* wurtzite ZnO (space group P63mc), C on O's site, charge +1, spin 3/2, about C3v symmetry, nucleus: Zn with 3 O at 1.93 Å and 1 C at 2.17 Å, 2.17 Å from the atom with the most spin: r2SCAN on HSE06 geometries (remark: this charge is never the stable one) CQ(⁶⁷Zn) 34.7 MHz, local spin population from Voronoi analysis 0.107 electrons